compound	symmetry	method	maximum polar-mode LO frequency ω_LO [cm^-1]
TaTiO4	Cmmm	PBEsol+U	800
Ba2H3I	P-3m1	r2SCAN	949
MnS3O9	Cc	r²SCAN+U and HSE06	1369
SbO(PO4)	C2/c	r2SCAN	1201
Sn2Zn2SbP3	C2	r²SCAN and r²SCAN+rVV10	347
BaSnP2O8	P-3	r2SCAN	1179
LiCs2AsO4	Cmc21	r2SCAN	852
RuCoF6	R-3	r²SCAN+U and HSE06	673